compound	symmetry	system	method	remark	density of states within about 0.4 eV of the Fermi level [states/eV per atom]
rhombohedral CP<sub>3</sub>Se<sub>3</sub>Y<sub>8</sub>	R-3m	lutetium on the yttrium site (6-fold site), 1 in 16	optB88-vdW	-	0.484
rhombohedral IrNi<sub>3</sub>Sc<sub>2</sub>	R-3m	neutral nickel vacancy, 24-atom cell	DFT (r2SCAN)	-	0.862
C14 Be<sub>2</sub>W	-	neutral beryllium-on-tungsten antisite defect, 36-atom cell	DFT-PBEsol	-	0.272
triclinic Ag<sub>7</sub>Al<sub>3</sub>	P-1	tin on the aluminum site (next to 12 Ag), 1 in 9	DFT (LDA)	doubtful	0.269